Simulation summary

tetragonal MgHfPd (P4/nmm) by r²SCAN => formation energy from the elements -0.54 eV per atom
orthorhombic EuNi₂Ga₃ (Cmcm) by r²SCAN => magnetic moment per atom 0.00 μB/atom